{"compound": "dissociation of adsorbed SiH3N(C(CH3)(NCH(CH3)2))(CH(CH3)2) into adsorbed iPr-amd and adsorbed SiH3 on Co/Si-terminated CoSi(100)", "system": "iPr-amd: N,N'-diisopropylacetamidinate", "method": "rev-vdW-DF2", "remark": "not checked against measurements", "reaction energy with each species adsorbed separately [eV]": -0.49}
{"compound": "cyclo[C(C(CH2)(CH3))CHCHC(CH3)CHCH]* → cyclo[C(C(CH)(CH3))CHCHC(CH3)CHCH]* + H* on Ru(10-11)", "method": "rev-vdW-DF2", "remark": "not checked against measurements", "reaction energy with each species adsorbed separately [eV]": -0.21}
{"compound": "bare a-InGaZnO4 slab", "system": "etch step (*Cl)2(*OH)3InCl → the surface without it + InCl3(g) (InCl3 leaving; once the site has reacted with 3 HCl), 1.16 nm^2 surface supercell", "method": "RPBE//r²SCAN+rVV10", "remark": "not checked against measurements; one patch of a glass that a learned potential made", "ΔE_rxn (to separated products) [eV]": 0.45}
{"compound": "model SiOCH: methylated a-SiO2, 2.8 Si-CH3 nm⁻², 1.4 OH nm⁻²", "system": "reaction BuNH2 → C4H10N* + H* (by N-H scission, opening one of the surface's Si-O bonds; BuNH2 = butylamine), simulation cell cross-section 1.45 nm²", "method": "r²SCAN+rVV10", "remark": "not checked against measurements; one patch of a glass that a learned potential made; the slab may have a lower form", "E(adsorbed products) − E(separated reactants) [eV]": -0.51}
{"compound": "reaction MoH(Cp)* → Mo(Cp)* + H* on Mo(321)", "method": "RPBE//rev-vdW-DF2", "remark": "this method puts whole depositions too far uphill", "reaction energy with each species adsorbed separately [eV]": -0.11}
{"compound": "the reaction CH3C(C)CH3* → CH3C(C)CH2* + H* on Si-terminated TaSi2(10-12)", "method": "rev-vdW-DF2", "remark": "not checked against measurements; the surface itself rearranges", "reaction energy with each species adsorbed separately [eV]": -0.24}
{"compound": "the reaction cyclo[C(CH2CH3)(O)CHCHCHCH]* → (EtCp)* + O* on Ni(111)", "method": "rev-vdW-DF2", "remark": "not checked against measurements", "reaction energy with each species adsorbed separately [eV]": -1.01}
{"compound": "amorphous MoO3 with 4.1 OH/nm² (model of the native oxide on Mo)", "system": "reaction [C4H9S]* + MoO2Cl2 → Cl* + [C4H9S]MoO2Cl at a full inhibitor layer of butanethiol (bound by BuSH + OH* → C4H9S* + H2O; 4.1 per nm²), simulation cell cross-section 1.46 nm²", "method": "optB88-vdW//r²SCAN+rVV10", "remark": "not checked against measurements; one patch of a glass that a learned potential made", "reaction energy including product desorption, relative to the separated reactants [eV]": 1.61}
{"compound": "reaction chain-C6* → 2 CCC* on Al/Ni-terminated NiAl(110)", "system": "chain-C6: a chain of bare carbon atoms", "method": "RPBE//rev-vdW-DF2", "remark": "not checked against measurements", "reaction energy with each species adsorbed separately [eV]": 0.95}
{"compound": "reaction Al(CH3CH(CH2)CH3)2(hfac)* → Al(CH3CH(CH2)CH3)(hfac)* + CH3CH(CH2)CH3* on Al-terminated θ-CuAl2(001)", "system": "hfac: hexafluoroacetylacetonate", "method": "optB88-vdW//rev-vdW-DF2", "remark": "this method puts whole depositions too far uphill", "reaction energy with each species adsorbed separately [eV]": -0.35}
{"compound": "Cu (111), bare", "system": "reaction EtI → C2H4I* + H* (by C-H scission; EtI = iodoethane), simulation cell cross-section 0.88 nm²", "method": "r²SCAN+rVV10", "remark": "not checked against measurements", "reaction energy with the products still adsorbed and the surface annealed, referenced to the separated reactants [eV]": -0.34}
{"compound": "SiCl2* decomposition to SiCl* + Cl* on the Si termination of C49-TiSi2(021) in the a < c < b cell setting", "method": "r²SCAN+rVV10//rev-vdW-DF2", "remark": "not checked against measurements", "reaction energy with each species adsorbed separately [eV]": -0.73}
{"compound": "reaction MoCp2(NH)* + H* → MoCp(NH)* + CpH* on Mo/N-terminated β-Mo2N(001)", "method": "rev-vdW-DF2", "remark": "this method puts whole depositions too far uphill; the program warned about an electronic state", "reaction energy with each species adsorbed separately [eV]": -1.03}
{"compound": "reaction AlH3(N(CH3)3)* → AlH3* + N(CH3)3* on Al-terminated γ-TiAl(110)", "method": "r²SCAN+rVV10//rev-vdW-DF2", "remark": "this method puts whole depositions too far uphill; the slab's lower magnetic state isn't used", "reaction energy with each species adsorbed separately [eV]": 0.30}
{"compound": "otherwise clean AlN(10-10)", "system": "reaction H* + H* → H2(g) (recombinative desorption) at two bonded surface atoms (Al-H and N-H), 1.23 nm² cell", "method": "ωB97M-V//r²SCAN+rVV10", "remark": "not checked against measurements", "ΔE_rxn (separated products) [eV]": 1.76, "reaction energy to the adsorbed products, before desorption [eV]": 1.49, "E_des (product) [eV]": 0.26}
{"compound": "dissociation of adsorbed AlH(CH3O) into Al(CH3O)* and H* on Al-terminated Al3Ta(110)", "method": "optB88-vdW//rev-vdW-DF2", "remark": "this method puts whole depositions too far uphill", "reaction energy with each species adsorbed separately [eV]": 0.84}